Simulation summary

C_O + H near the interface of amorphous HfO2 on amorphous InGaZnO4, 6.7 Å into the a-InGaZnO4 from interface 1 by r2SCAN (remark: one site in one model; includes a wider rearrangement of the stack; an unsure charge correction; the passivant doesn't stay bonded at the defect; a nearby site is lower; a lower state of another sort isn't counted; not checked against measurements) => EB, positive when bound, relative to interstitial H 5.8 Å deep in amorphous InGaZnO4, EF = E_VBM of amorphous InGaZnO4 -1.42 eV, binding energy relative to interstitial H 5.8 Å into amorphous InGaZnO4, bound positive, midgap Fermi level of amorphous InGaZnO4 -1.42 eV, E_bind (> 0 if bound) relative to interstitial H 5.8 Å into amorphous InGaZnO4, EF at CBM (a-InGaZnO4) -1.42 eV